Sr2LaWN4 in Pmn2_1; r²SCAN; ΔE_hull 100 meV per atom; energy of cohesion 5.48 eV per atom; ρ 5.88 g/cc; formation energy with SOC -1.148 eV per atom
La5Ge6 in Cmmm; r²SCAN; ΔE_hull 31 meV per atom; energy of cohesion 4.78 eV per atom; electronic DOS g(E_F) 0.52 per eV per atom; Sommerfeld parameter γ from the bare DOS at E_F 13.4 mJ/(mol K²)
RbZn(HSeO3)2Cl in P2/c, at 300 K; r²SCAN; percent of heat-carrying phonon scattering due to four-phonon processes 9; 100 × κ_C/(κ_P + κ_C) 21
Au2SiSb in R-3m, Mössbauer signal from 197Au nuclei; r²SCAN; quadrupole splitting ΔE_Q of Au 0.05 mm/s; EFG tensor eigenvalue V_zz for Au 0.52 ×10²¹ V/m²; EFG asymmetry parameter η at the Au site 0.00
Ca2TaPt3Si4 in P-4m2; r²SCAN; absolute value of eQV_zz/h at the tantalum nucleus 302 MHz; frequency of the uppermost Ta NQR line 64.6 MHz
manganese iron cyclotetraphosphate (MnFeP4O12) in C2/c, at a temperature of 300 K; r²SCAN+U; lattice contribution to the thermal conductivity along a within one grain of size 100 nm 1.1 W/(m K)
K2PtAs2 in Cmcm; r²SCAN + SOC (remark: The undoped crystal's own electrons and holes change the coefficient by 10 μV/K or more up to 10¹⁸ per cm³ at 300 K, up to 10²⁰ at 600 K and up to 10²⁰ at 900 K, and the second set's often at heavier doping and lower temperature too. Those values, of which some even have their sign reversed, hang on the gap, and on giving electrons and holes the same relaxation time. r2SCAN usually makes a gap too narrow); undoped Seebeck coefficient at room temperature 110 μV K⁻¹
TiMnCo2Ir2Ga2 in P-4m2, Mössbauer signal from 193Ir nuclei; r²SCAN; quadrupole splitting ΔE_Q of Ir -1.00 mm/s; EFG tensor eigenvalue V_zz for Ir -6.14 ×10²¹ V/m²; EFG asymmetry parameter η at the Ir site 0.61
TiTa2Ir in P4_2/mmc; r²SCAN; EFG tensor eigenvalue V_zz for Ir -7.51 ×10²¹ V/m²; EFG asymmetry parameter η at the Ir site 0.79; absolute value of eQV_zz/h at the iridium nucleus 148 MHz; frequency of the uppermost Ir NQR line 81.4 MHz
Bi12SiO20 in I23, Pb on Bi's site, in the growth that favours it most; r²SCAN with HSE06 band edges (remark: further charges may be stable); defect formation energy at mid-gap 0.19 eV
Ba2MgAu3Zn4 in P-4m2; r²SCAN; EFG asymmetry parameter η at the Ba site 0.12
TlLu(CO3)2 in C2/c; r²SCAN; r.m.s. amplitude of vibration of carbon parallel to the a axis at 298 K 0.102 Å; C rms displacement from equilibrium along b, ⟨u_b²⟩^(1/2), at 298 K 0.093 Å; rms vibrational amplitude of carbon in the c direction at 298 K 0.115 Å; r.m.s. amplitude of vibration of oxygen parallel to the a axis at 298 K 0.136 Å; O rms displacement from equilibrium along b, ⟨u_b²⟩^(1/2), at 298 K 0.125 Å; rms vibrational amplitude of oxygen in the c direction at 298 K 0.156 Å
Ti3AuAl2 in Cmmm, Mössbauer signal from 197Au nuclei; r²SCAN; quadrupole splitting ΔE_Q of Au -2.99 mm/s; EFG tensor eigenvalue V_zz for Au -28.1 ×10²¹ V/m²; EFG asymmetry parameter η at the Au site 0.08
Ba3LaRuIrO9 in P6_3mc; r²SCAN; EFG tensor eigenvalue V_zz for Ir 40.8 ×10²¹ V/m²; EFG asymmetry parameter η at the Ir site 0.06; absolute value of eQV_zz/h at the iridium nucleus 805 MHz; frequency of the uppermost Ir NQR line 403 MHz
Ta3V7Si6 in P-62m; r²SCAN; universal elastic anisotropy (A_U) 0.11
ordered Hg0.25Zn0.75S in Pmn2_1; r²SCAN; polaron-renormalized hole effective mass 1.1 m0
Zr3RhAu2Zn3 in P-62m, Mössbauer signal from 197Au nuclei; r²SCAN; quadrupole splitting ΔE_Q of Au 3.31 mm/s; EFG tensor eigenvalue V_zz for Au 31.2 ×10²¹ V/m²; EFG asymmetry parameter η at the Au site 0.00
Zr2FeIn in P4/mmm; r²SCAN + SOC; m_orb(Zr) for M ∥ c -0.015 μ_B; m_orb(Fe) for M ∥ c 0.039 μ_B; orbital moment of Zr for a-axis magnetisation -0.019 μ_B; orbital moment of Fe for a-axis magnetisation 0.042 μ_B
Cs2NaCdF6 in Fm-3m; HSE; computed band-gap energy 0.49 eV
C5H9GdN2O8 in C222_1; r²SCAN + SOC; orbital moment of Gd for a-axis magnetisation 0.014 μ_B; m_orb(Gd) for M ∥ b 0.014 μ_B
Bi2O2Te (101) deposited on InSe (0001) [P-6m2]; r²SCAN+rVV10; dipole potential step across the interface -0.29 eV
ordered Cd0.75Zn0.25O in Pmn2_1, O-site vacancy (VO), Wyckoff position 4b at (0.23, 0.68, 0.6), most favourable chemical potential limit for the defect; r²SCAN with HSE06 band edges (remark: further charges may be stable); defect formation energy at mid-gap -0.88 eV
Ir2ZnAl8 in C2/m, Mössbauer signal from 193Ir nuclei; r²SCAN; quadrupole splitting ΔE_Q of Ir 1.08 mm/s; EFG tensor eigenvalue V_zz for Ir 6.88 ×10²¹ V/m²; EFG asymmetry parameter η at the Ir site 0.37
La3ONS2 in C2/m, substitutional P impurity at the S site (PS), 4i site at (0.37, 0, 0.52), under the growth conditions most favorable for the defect; r²SCAN with HSE06 band edges; formation energy at the VBM for charge state +2 -0.37 eV; formation energy at the VBM for charge state 0 1.51 eV